| crystal | system | theory | remark | NQCC C_Q for Ga-71 [MHz] | electric field gradient asymmetry parameter |
|---|---|---|---|---|---|
| low-density amorphous InGaZnO₄ (5.24 g/cm³) | Ga atom (bonded to 4 O; 3.85 Å from the defect) at an O vacancy (charge +2; the missing O was bonded to 2 In and 2 Zn; nearest metals Zn at 2.3 Å, In at 2.5 Å, Zn at 3.1 Å, Ga at 3.3 Å and In at 3.3 Å) | DFT (r2SCAN) | such values missed their lab check; a learned potential made the glass | 15.7 | 0.72 |